First-principles data

At the r2SCAN + T-matrix and Boltzmann transport level, Sb on Zn's site in wurtzite ZnO in P63mc (charge +2, 1 unpaired electron, no free-carrier scattering, 1e20 defects/cm³, averaged over directions) (remark: this method missed its lab check on dopants that give free carriers; leaves out scattering by the defect's spin or reorientation) shows a lattice thermal conductivity at room temperature with defect scattering from the mass difference only of 39.9 W/m·K.

At the harmonic transition-state theory on rev-vdW-DF2 level, the reaction Rh(MeCp)(chd)* → Rh(cyclo[C(CH2)CHCHCHCH])(chd)* + H* on Rh(111) precovered with 1.3 (MeCp) per nm² (1.57 nm² cell, chd: 1,3-cyclohexadiene) (remark: this method missed its lab check on clean surfaces' barriers; any barrier to entering the layer is left out; may be too fast, as any rise to the separated fragments isn't counted) shows a log10(reaction probability per collision from the gas) at 300 °C, site blocking by the layer ignored of 0.0.

At the HSE06 level, the Zn_Ga–Ti_Ga pair in beta-Ga₂O₃ in C2/m (lowest-energy configuration for each charge state) (remark: the supercell may bias an open shell's anisotropy; its two charges lie on unlike sites or axes; a charge isn't stable at this strain; not checked against measurements) shows a defect level E(0/-1) − Ev, (001) biaxial strain of +2% of 3.897 eV.

At the RPBE ΔSCF on r2SCAN+rVV10 geometries level, a surface Ta atom (bonded to 5 N, and to 2 F and W of the adsorbate; level with the adsorbate-free surface's top heavy atom) beside intact adsorbed WF6 on structurally distorted (100)-oriented cubic TaN with a bare surface (surface concentration Γ = 0.65 nm⁻²) (remark: its lab check passed, but had no case like this; the thin slab distorts; the surface is metastable, as it has a lower form; a lower magnetic state wasn't used; the slab is probably too thin, so it may be 0.4 eV off; its calibration, in a metal, may not carry over; a bond of the surface opens) shows a BE(Ta 4f7/2) relative to the Fermi edge with single-line experimental calibration of 23.95 eV.

At the r2SCAN+rVV10 level, a Cl atom (bonded to Si; one of 2 alike) of intact adsorbed Si2Cl6 on pristine tungsten (110) substrate (surface concentration Γ = 0.88 nm⁻²) (remark: at best metastable, as a reacted form is lower) shows a Cl–Si bond length of 2.03 Å and a height above the topmost non-hydrogen atom of the adsorbate-free surface of 5.6 Å.

According to r2SCAN, a threefold-coordinated Ge atom bonded to three Si atoms near the interface of strain-relaxed Si₀.₇₅Ge₀.₂₅(001) with SiO₂ (0.5 Å into the Si0.75Ge0.25 from interface 2, total charge 0, reaction: Ge• + HF → Ge-F + H) (remark: one path at one site in one model; the released atom ends up bonded, not free; not checked against measurements) has a ΔE‡ (forward) of 1.26 eV.

According to HSE06, Si on W's site beside a vacancy of Se in free-standing monolayer 2H-WSe2 (remark: such values missed their lab check) has a donor level (+1/0) above Ev of 0.17 eV, a donor level (+1/0) below Ec of 1.91 eV, a defect level ε(+1/0) with respect to the vacuum level of -5.31 eV, an acceptor level (0/−1) above Ev of 1.20 eV, an acceptor level (0/−1) below Ec of 0.87 eV and a defect level ε(0/-1) with respect to the vacuum level of -4.27 eV.

At the TASK level, a Si vacancy near the interface of pseudomorphic Si on Si0.75Ge0.25(001) (2.1 Å into the Si0.75Ge0.25 from interface 1, at a site bonded to 4 Si) (remark: one site in one model; shallow levels aren't counted; a nearby site is lower; a lower state of another sort isn't counted) shows a thermodynamically stable charge state for EF at the Si₀.₇₅Ge₀.₂₅ valence band maximum of 0.00 e and a stable charge state for the Fermi level at the Si₀.₇₅Ge₀.₂₅ conduction band minimum of -2 e.

At the PBEsol on HSE06 geometries level, As on Si's site next to Se on Si's site in diamond cubic Si in Fd-3m (charge 0, spin 1/2, about C3v symmetry, nucleus: Si with 4 Si at 2.36 Å, 3.68 Å from the atom with the most spin, mean of 6 alike) (remark: probably depends on the cell's size) shows an integrated spin magnetization in the atom's Voronoi volume of 0.012 electrons.

According to RPBE on r2SCAN geometries, iridium diffusion via vacancies in Al₃Ni₂ in P3̄m1 (substituting for Ni, as a complex with a vacant Ni site) (remark: not checked against measurements) has an impurity–vacancy binding energy (positive if attractive) of 0.09 eV.

According to RPBE on r2SCAN geometries, yttrium diffusion via vacancies in Si₂Ta in P6₂22 (substitutional on the Ta site, paired with a Ta vacancy, chemical potentials limited by the elemental phases or spontaneous vacancy formation, competing compounds neglected) (remark: the same calculation in r2SCAN missed its lab check; an upper bound; diffusion in real samples may be far faster) has an activation energy of diffusion with equilibrium vacancies, Ta-rich of 8.26 eV and an activation energy of diffusion with equilibrium vacancies, Si-rich of 6.93 eV.

According to rev-vdW-DF2, a vertical heterostructure of one PtSe₂ monolayer on one polar α-In₂Se₃-type In₂Te₃ monolayer (2×2 PtSe₂ on the tetrahedral side of a √3×√3 polar layer strained to match, 30° twist, P toward PtSe₂) (remark: not checked against measurements) has a VB edge position relative to E_vac on the upper side of -4.903 eV and a conduction band minimum relative to the top vacuum level of -4.574 eV.

At the HSE06 on r2SCAN geometries level, Ag_i in amorphous ZrSiO₄ (in charge state +1, EF = (E_VBM + E_CBM)/2, averaged over the most favourable site per cell) (remark: not checked against measurements; a learned potential made the glass) shows a dissolution energy with respect to a free Ag atom of -2.09 eV.

According to DD-PBE0 on HSE06 geometries, In on Hf's site next to interstitial Cu in monoclinic HfO2 in P21/c (charge -1, spin 1/2, about C1 symmetry, nucleus: Hf with 7 O at 2.08 to 2.30 Å and 1 Cu at 2.58 Å, 2.58 Å from the atom with the most spin) (remark: hardly checked against measurements for such a metal; this charge is never the stable one; the orbital term is left out, and may be large; the isotropic part lacks core polarization) has a ¹⁷⁷Hf isotropic hyperfine parameter a_iso of 32.6 MHz and a ¹⁷⁷Hf anisotropic hyperfine parameter b (A∥ = a + 2b) of 8.78 MHz.

According to PBEsol, the band of the symmetric C-H stretch of CH3 bonded to N (one mode per cell) at the reacting site after the step O-HfCl3* + MeNH2 → O-HfCl2(NHMe)* + HCl (earlier: HfCl4 binds at O-H and loses Cl as HCl) on (101)-oriented alpha-cristobalite SiO₂ with 4.9 Q3 Si-OH surface sites per nm² (1.6 nm² per periodic cell) (remark: not checked against measurements; another conformer than in r2SCAN+rVV10; the product may have lower forms) has an IR intensity per cell with the field normal to the surface of 0.2 km/mol.

According to r2SCAN, an added nitrogen atom in amorphous TiN (avg. over cells, site of lowest energy) (remark: a most stable site has a host atom moved to another place, and a lower one may have been missed; a learned potential made the glass) has a N–host nearest-neighbor distance of 1.93 Å and a number of nearest neighbors of N of 4.5.

According to rev-vdW-DF2, Si₂Cl₆/Al(111), clean surface (non-dissociative adsorption, θ = 0.91 nm⁻²) (remark: the same calculation in r2SCAN+rVV10 missed its lab check; partly dissociated, with a bond stretched by over 18%; at best metastable, as a reacted form is lower in r2SCAN+rVV10) has an adsorption energy (negative if bound) of -1.36 eV.

At the PBEsol ΔSCF on r2SCAN+rVV10 geometries level, a surface N atom (bonded to 3 Ga, and to O of the adsorbate; 0.1 Å below the adsorbate-free surface's top heavy atom) beside intact adsorbed O2 on bare GaN(10-10) (coverage 1.01 per nm²) (remark: its lab check passed, but had no case like this) shows a BE(N 1s) relative to E_vac of the surface prior to adsorption (single-line experimental calibration) of 403.48 eV and a XPS chemical shift of N 1s from the substrate component of 1.40 eV.

According to RPBE//rev-vdW-DF2, AlCl₂* + CuCl* -> AlCl₃* + Cu* on Al/Cu-terminated η2 CuAl (001) (lattice parameters b < c < a) (remark: this method puts whole depositions too far uphill) has a reaction energy relative to isolated adsorbed species, without coadsorbate interactions of -0.09 eV.

According to r2SCAN, a Fe_Si center in Si₂Ti in Cmcm (lowest-energy inequivalent site) (remark: not checked against measurements) has a defect formation energy of dissolved Fe, chemical potentials fixed by bulk Fe and bulk Si of 0.46 eV.

According to HISS, a P_Al center in AlN (spin-polarized, total moment 1 μB at charge state +1 and 0 μB at charge state 0, not the lowest-energy structure but a metastable one at charge state +1) (remark: one charge is never the lowest (negative U); such values missed their lab check) has a ΔE_rel at q = +1, initial geometry q = 0 of 1.54 eV, a Huang–Rhys S of the final charge state +1 after a vertical transition at the geometry of charge state 0 of 32, an effective mode energy in charge state +1, one-dimensional +1/0 configuration coordinate of 44 meV, a ΔE_rel at q = 0, initial geometry q = +1 of 1.89 eV, a Huang–Rhys S of the final charge state 0 after a vertical transition at the geometry of charge state +1 of 30 and an effective mode energy in charge state 0, one-dimensional +1/0 configuration coordinate of 61 meV.

According to r2SCAN, an O atom (bonded to 2 In, 1 Ga and 1 Zn; 2.68 Å from the defect) at interstitial H (charge -1; as a hydroxyl; nearest metals Zn at 2.4 Å, In at 2.5 Å, Zn at 2.7 Å, In at 2.9 Å and In at 3.0 Å) in a-InGaZnO (In:Ga:Zn = 2:1:2) (remark: not checked against measurements; a learned potential made the glass; it may ionize in a larger cell; metals trap two of the electrons, and in HSE06 such forms are almost never as stable as charge +1; without the cell's charged background, about 0.2 eV higher per unit of positive charge; with the core hole its sign may differ) has an initial-state contribution to the O 1s binding energy shift from the average over O atoms in the defect-free film of 0.41 eV and a defect-induced initial-state shift in the O 1s binding energy of the same atom of -0.03 eV.

At the optB88-vdW//rev-vdW-DF2 level, the reaction Co(CH2CCH2)(CO)2* → Co(CH2CCH2)(CO)* + CO* on Co(0001) (remark: the same calculation in rev-vdW-DF2 missed its lab check; the saddle has no imaginary mode on a rigid slab; an earlier saddle may be higher) shows an intrinsic activation energy of the surface step, from the adsorbed reactant of 0.02 eV.

At the RPBE on r2SCAN geometries level, Ca migration by the vacancy mechanism in MoN in Pnma (on Mo's site, paired with a vacancy of Mo, axes b < c < a, rich limits set by the pure elements or spontaneous vacancies, ignoring other compounds) (remark: the same calculation in r2SCAN missed its lab check; the perfect host can distort, which makes this less sure; a structure wasn't relaxed in its final electronic state; diffusion in real samples may be far faster) shows an activation energy of diffusion with equilibrium vacancies, Mo-rich of 2.95 eV and an activation energy of diffusion with equilibrium vacancies, N-rich of 2.51 eV.

According to r2SCAN on HSE06 geometries, the N_O–C_O pair in baddeleyite (O₂Zr) (charge +2, spin 1/2, on the O site with 3 Zr at a mean 2.09 Å and the O site with 3 Zr at a mean 2.09 Å, about C1 symmetry, nucleus: Zr with 5 O at 2.06 to 2.18 Å, 1 N at 2.28 Å and 1 C at 2.29 Å, 2.29 Å from the atom with the most spin) has an integrated spin magnetization in the atom's Voronoi volume of 0.174 electrons.

At the r2SCAN+rVV10 level, the band of the antisymmetric C-H stretch of CH3 bonded to O (4 modes per cell) at the reacting site after the step O-H* + SiPh(OMe)3 → O-SiPh(OMe)2* + MeOH on OH-terminated α-Al₂O₃(0001) with 15.3 bridging OH nm⁻² (1.4 nm² per periodic cell) (remark: not checked against measurements; the product may have lower forms) shows an IR intensity per cell with the field normal to the surface of 16 km/mol.

According to collision-limit rate theory on ωB97M-V//ωB97X-D3(BJ), the gas-phase protolysis Al(CH3O)2Cl + CH3OH → Al(CH3O)3 + HCl (remark: this method missed its lab check on rates; no saddle was found, and the real rate may be far lower) has an upper limit to log₁₀ k at 100 °C (high-pressure limit, k in cm³ molecule⁻¹ s⁻¹) of -13.9, an upper limit to log₁₀ k at 200 °C (high-pressure limit, k in cm³ molecule⁻¹ s⁻¹) of -13.2, an upper limit to log₁₀ k at 300 °C (high-pressure limit, k in cm³ molecule⁻¹ s⁻¹) of -12.7 and an upper limit to log₁₀ k at 400 °C (high-pressure limit, k in cm³ molecule⁻¹ s⁻¹) of -12.4.

At the LC-ωPBE-D3(BJ)/SMD//B3LYP-D4 level, the Si-H bond of SiF₃-H broken by aqueous HF₂⁻ in the presence of NH₄⁺ (1 M pre-complexed etchant, +3 explicit H2O, associative route) (remark: this method missed its lab check) shows a G_rel of the reactant complex (RC) at 25 °C, with the infinitely separated reactants set to zero of 32.3 kJ mol⁻¹, a free energy of intermediate 1 (adduct) at 25 °C with respect to the separated reactants of 8.4 kJ mol⁻¹, a Gibbs free energy change ΔG on going from the separated reactants to the second TS (Si–F bond formation) at 25 °C of 19.6 kJ mol⁻¹, a relative Gibbs energy of the adduct INT2 (25 °C, separated reactants as zero) of -3.4 kJ mol⁻¹, a ΔG(INT3, adduct) vs. separated reactants at 25 °C of -20.0 kJ mol⁻¹ and a Gibbs energy of TS4 with respect to the separated reactants at 25 °C, step with Si-F bond formation and H transfer of 8.3 kJ mol⁻¹.

At the LAK on r2SCAN geometries level, InN (P63mc) at a doping level of 2.0×10²¹ cm⁻³ (6.25% substitution of N by Se) (periodically repeated neutral dopants, lattice constants fixed at the undoped r2SCAN values, no SOC) (remark: the same calculation in HSE06 missed its lab check) shows a theoretical band-gap change ΔEg for jellium electron doping of the pure host to the same carrier concentration of -0.041 eV, an optical band gap widening (undoped host, same electron concentration, jellium background) of 2.250 eV, an optical mass m_opt with the donors replaced by host atoms and jellium at the same free-electron count of 0.556 mₑ and an unscreened plasma frequency of the undoped host with the same number of electrons in a jellium background of 2.23 eV.

According to r2SCAN, an O atom (bonded to 1 In, 1 Ga and 2 Zn; 3.04 Å from the defect) at an O vacancy (charge +2; the missing O was bonded to 2 In and 2 Zn; nearest metals Zn at 2.1 Å, In at 2.2 Å, In at 2.3 Å, Zn at 2.5 Å and Ga at 2.7 Å) in a-InGaZnO₄ obtained at a quenching rate of 3 K ps⁻¹ (remark: such values missed their lab check; a learned potential made the glass; includes a lasting rearrangement of the glass) has a ¹⁷O NMR quadrupolar coupling parameter C_Q of -3.27 MHz and a η (EFG) of 0.34.

According to r2SCAN+rVV10, the etch step (*Ge)3GeBr + HF(g) → (*Ge)2GeBrF + *GeH (HF breaking the Ge-Ge back bond) on slab of Ge(111) whose top-layer atoms are each capped with one Br (A_cell = 1.25 nm²) (remark: other bonds change too; the product probably lies well above its usual form) has a Δμ⊥ per cell (initial surface → adsorbed products, outward positive) of 0.02 e Å.

At the HSE06 ΔSCF level, an O atom (bonded to 1 Ga at 1.89 Å, 1 Zn at 2.07 Å and 1 In at 2.07 Å; 2.8 Å from the defect's centre; 2.5 Å into the amorphous InGaZnO4 from the interface) at an O vacancy with added N (charge -1; at the interface) in a stack of non-crystalline SiO₂ layer over a non-crystalline InGaZnO₄ underlayer (remark: atoms' shifts narrowly missed their lab check; one small model of the interface; includes a wider rearrangement of the stack) shows an O 1s core-electron binding energy shift (ΔCEBE), zeroed at the interior average of the amorphous InGaZnO₄ film without the defect of -0.72 eV.